Calculated properties

At the PBE0 level, Sc3AlO6 (R3) shows a calculated band gap of 7.05 eV.

At the HSE06@PBE level, ordered Hf0.5Zr0.5O2 (Cmmm) shows a calculated band gap of 5.61 eV.

According to PBE, ordered Ga0.5Al0.5N (P3m1) has a calculated band gap of 2.69 eV.

At the HSEsol level, ordered W0.75Mo0.25Te2 (Pm) shows a calculated band gap of 0.00 eV.

At the PBE level, the (110) surface of NaLiSe (F-43m) (4.6 Å film) (remark: doubtful: the cells may differ in a second way, such as a distortion that only some of them made, so their differences needn't come from the stated change) shows a calculated band gap of 2.37 eV.

According to PBE, the delafossite CuYO2(11-20) surface (R-3m) (thickness t = 7.0 Å) has a calculated band gap of 2.19 eV. In experiments on bulk CuYO2 (phase not stated), the optical gap is 3.5 eV.

According to LDA, stannic oxide (P3_221) has a calculated band gap of 1.95 eV. As measured, SnO2 (phase not stated) has a band gap of 3.6 eV (macroscopic bulk).

At the LDA level, the (001) surface of PdSb2 (C2/c) (12.0 Å film) shows a calculated band gap of 0.00 eV. In experiments on bulk PdSb2 (Pa-3), the band gap is 0 eV (a metal, no gap).

At the HSE06@PBE level, the ordered Hg0.5Mg0.5Te(11-20) surface (R3m) (thickness t = 9.2 Å) shows a calculated band gap of 1.98 eV.

According to GW (G0W0 from PBE), PbGeTi2O6 (I4mm) has a calculated band gap of 2.80 eV.

At the PBEsol level, the (110) surface of ScYN2 (P4/mmm) (11.7 Å film) shows a calculated band gap of 0.00 eV.

At the PBE0@PBE level, the ordered Zn0.5Hg0.5S0.5Se0.5(11-20) surface (R3m) (thickness t = 4.1 Å) shows a calculated band gap of 3.39 eV.

According to PBE+D3, 4H-SiC (P63mc) has a calculated band gap of 2.23 eV. In the lab, SiC (P63mc) shows a band gap of 3.2 eV (4H, 298 K).

At the LDA level, the sodium telluride(110) surface (Fm-3m) (thickness t = 10.4 Å) shows a calculated band gap of 1.95 eV.

According to WC, LiC6 (P6/mmm) has a calculated band gap of 0.00 eV. In the lab, it shows a band gap of 0 eV (a metal, no gap).

At the HSE06@PBE level, the ordered Cd0.75Zn0.25Se0.5Te0.5(010) surface (Cm) (thickness t = 8.9 Å) shows a calculated band gap of 2.09 eV.